Simulation summary

1. Sn3Si5 (Pm): LDA E_form 0.11 eV atom⁻¹
2. C15 YIr2 (Fd-3m, no. 227), point defect Ag_Ir, 1 in 16: r²SCAN DOS near EF (about ±0.4 eV) 0.647 states/eV per atom
3. YCI (C2/m, no. 12), atomically thin sheet, 2 layers: PBE+D3(BJ) WF 4.36 eV
4. ordered Ge0.25Si0.75 (Pmn21, no. 31), (100) face, 3.9 Å film, hydrogen-capped: PBEsol slab thickness between the outermost non-H nuclei 1.918 Å, minimum interatomic distance excluding H atoms 2.339 Å
5. YSc3Cu4 (Im-3m, no. 229): PBE E_form -0.25 eV atom⁻¹
6. Sn2Ge3Se2Te3 (Cm, no. 8): PBEsol unit-cell parameter a 21.96 Å, lattice constant b 4.178 Å, c-axis lattice parameter 6.019 Å, density 6.212 g/cm³, average distance from each atom to its closest neighbor 2.768 Å, β (conventional cell) 105.4 degrees
7. Cd2Al4Se3S5 (Cm, no. 8): LDA CdAl2S4–CdAl2Se4 mixing energy (I41/amd endmembers as reference) 12.59 meV atom⁻¹
8. Nb2WVO8 (Cmm2, no. 35): revPBE (remark: not the ground state) magnetic moment per atom 0.20 Bohr magnetons per atom
9. monoclinic GeAs, atomically thin sheet, 2 layers: r2SCAN+D3(BJ) electron affinity 3.84 eV
10. SiGeO4 (Cmmm), (100) surface, 6.1 Å film: PBE IP 8.18 eV
11. MgSiO3 (C2/m, no. 12): PBE computed electronic band gap 4.36 eV [experiment: MgSiO3 (enstatite, Pbca): band gap = 8.8 eV (300 K, normal-incidence specular reflectance)]
12. ordered CdSe0.8Te0.2 (I-4m2, no. 119): PBE single-crystal elastic constant C13 37.16 GPa, single-crystal elastic constant C33 53.54 GPa, single-crystal elastic constant C44 20.21 GPa, Poisson's ratio from the Hill-averaged bulk and shear moduli 0.348, polycrystalline longitudinal sound velocity 3.405 km s⁻¹, S-wave velocity of the polycrystalline material 1.643 km s⁻¹
13. beta-Ti3Au, point defect Ag_Au, 1 in 8: LDA DOS near EF (about ±0.4 eV) 1.169 states/eV per atom
14. InBNSb (P3m1, no. 156), point defect Si_N, under -1.2% of biaxial strain in the (0001) plane (on the ordered crystal's own axes), 11.1% Si: WC DOS near EF (about ±0.4 eV) 0.137 states/eV per atom
15. rutile VO2, (100) face, 4.5 Å film: r²SCAN WF 5.68 eV [experiment: VO2 (P21/c): work function = 4.81 eV]
16. Mg3ICl5 (P31m, no. 157): rev-vdW-DF2 computed electronic band gap 4.54 eV
17. CsCl-type CoFe, neutral point defect V_Fe, 32-atom cell: PBE average outward displacement of the defect's nearest neighbors -0.013 Å, maximum host-atom displacement Δr_max 0.027 Å
18. Li2TaNbO6 (R3, no. 146), neutral point defect Li_Ta, 40-atom cell: PBE average outward displacement of the defect's nearest neighbors 0.144 Å, maximum host-atom displacement Δr_max 0.257 Å
19. wurtzite SiC, (10-10) face, 8.0 Å film, hydrogen-capped: PBE (remark: doubtful: it includes the strain energy of another functional's geometry) E_surf with the bulk solid and H2 molecules as reference states -0.069 J/m2
20. berndtite (SnS2) (P-3m1, no. 164), atomically thin sheet, 1 layer: HSE06@PBE electron affinity 4.93 eV [experiment: SnS2 (P-3m1): electron affinity = 4.2 eV]
21. Nb, (110)-oriented slab, about 12 Å thick, with Ni for the outermost Nb: PBE WF 4.14 eV
22. ordered Mg0.5Zn0.5Te (P3m1, no. 156), (11-20) face, 8.8 Å film: r²SCAN average distance from each atom to its closest neighbor 2.645 Å, slab thickness d between the centres of the outermost atoms 7.294 Å, shortest interatomic distance d_min 2.572 Å
23. laurionite-type HPbOBr, (100) face, 3.6 Å film: LDA IP 6.25 eV
24. ordered Sn0.5Ge0.5I2 (P2/m, no. 10): rVV10 K0 19 GPa
25. HfSSe (P3m1, no. 156), atomically thin sheet, 2 layers: LDA (remark: doubtful) electron affinity 5.19 eV
26. Ge3C (R3m, no. 160): r²SCAN unit-cell parameter a 3.628 Å, c-axis lattice parameter 18.15 Å
27. 2H β-GaSe, point defect Ge_Ga, under -0.8% of biaxial strain in the (0001) plane, 1 in 16: PBE+D3 (remark: doubtful: it includes the strain energy of another functional's geometry) substitutional energy 1.56 eV
28. HfTiN (Cmmm), (010) surface, 11.2 Å film: PBEsol DOS near EF (about ±0.2 eV) 0.829 states/eV per atom
29. theta-TaN (P-6m2), (11-20) surface, 7.3 Å film: PBE DOS near EF (about ±0.2 eV) 0.535 states/eV per atom
30. BiSbTe3 (R3m, no. 160): PBE+D3(BJ) unit-cell parameter a 4.328 Å, c-axis lattice parameter 30.10 Å, density 7.278 g/cm³, average distance from each atom to its closest neighbor 3.062 Å, average nearest-neighbor distance around Te (CN = 3) 3.079 Å
31. ordered ZnS0.5Se0.5 (P3m1, no. 156), (11-20) face, 5.8 Å film: PBEsol electron affinity 3.53 eV
32. TiNiGe2 (Pmn21, no. 31): r²SCAN E_form -0.31 eV atom⁻¹